Computed values

Task: estimate the HSE06@PBE result for ordered Sr0.5Ca0.5Br2(11-20) (R-3m) (10.4 Å thick layer).
Answer: electron affinity (EA) 1.97 eV

Task: estimate the RPBE+D3 result for a 2D form of monoclinic As2Se3 (3-layer).
Answer: calculated band gap Eg 1.54 eV
Experiment gives bulk As2Se3 (monoclinic, P21/c) an optical gap of 2.0 eV (single crystal, 10 K, direct-transition fit to absorption edge).

Q: What does r2SCAN meta-GGA give for the (11-20) surface of InGaZnO4 (R3m) (8.4 Å film)?
A: The E_surf is 1.25 J/m^2.

Task: estimate the DFT (PBE) result for Sr2OS(11-20) (R-3m) (7.9 Å thick layer).
Answer: avg. NN distance rNN 2.503 Å, film thickness (nucleus to nucleus) 6.957 Å and minimum interatomic distance 2.359 Å

Task: estimate the DFT (PBEsol) result for TaW (Cmmm).
Answer: lattice parameter a 3.206 Å, b-axis length 4.565 Å and unit-cell parameter c 4.516 Å

Task: estimate the DFT (PBEsol) result for CdGePAs (R3m).
Answer: wavenumber of the lowest-lying optical phonon at the Brillouin zone centre (negative if imaginary) 44.31 1/cm

Q: What does DFT (PBE) give for a N dopant on an O site (next to 1 Sb) in BiCs2SbO4 (C2) (12.5% N-doped)?
A: The total spin magnetic moment of the cell is 1 Bohr magnetons and the highest spin magnetic moment among all atomic sites is 0.329 Bohr magnetons.

Q: What does DFT (PBE) give for BaSi6 (Cmcm) (remark: doubtful: it includes the strain energy of another functional's geometry)?
A: The formation energy from the elements is -0.10 eV per atom.

Task: estimate the RPBE result for a neutral Si self-interstitial in beta-Si3N4 (P6_3/m) (28-site supercell, μ_N at the N-rich limit) (remark: doubtful: it includes the strain energy of another functional's geometry).
Answer: energy of formation 8.81 eV

Q: What does r2SCAN meta-GGA give for the neutral N vacancy (site 2 of 8) in ordered Si1.5Ge1.5N4 (Pm) (28 atoms per supercell)?
A: The avg. 1NN radial relaxation around the defect (+ outward, − inward) is -0.073 Å and the maximum host-atom displacement is 0.265 Å.

Task: estimate the HSE06@PBE result for rock-salt SrO(110) (5.4 Å thick layer).
Answer: electron affinity (EA) 1.55 eV
Experimentally, SrO (Fm-3m) has an electron affinity of 1 eV.

Q: What does rVV10 give for ω-Zr(0001) (P6/mmm) (11.4 Å thick layer)?
A: The workfunction is 3.70 eV.
As measured, Zr (α, P63/mmc) has a work function of 4.05 eV.

Q: What does DFT (PBEsol) give for a Cu dopant on a Ni site in NiSi (Pmmn) (on 1 of 16 sublattice sites)?
A: The density of states within about 0.4 eV of the Fermi energy is 0.311 states/eV per atom.

Q: What does r2SCAN+rVV10 give for wurtzite CdO(11-20) (3.6 Å thick layer)?
A: The electron affinity (EA) is 4.38 eV.

Task: estimate the PBE0 result for ordered Sb2Se0.25S2.75 (Pm) (remark: doubtful: it includes the strain energy of another functional's geometry).
Answer: alloy formation enthalpy from the Pnma parent compounds Sb2Se3 and Sb2S3 3.683 meV per atom

Task: estimate the DFT (PBEsol) result for MoBaS3 (P6_3/mmc).
Answer: magnetic moment per atom 0.25 μB per atom